With HSE, we obtain for BaAc$_2$O$_4$ [P6$_3$/mmc, #194] a theoretical E$_g$ (direct) of 4.50 eV and a theoretical band-gap energy (incl. SOC) of 4.13 eV.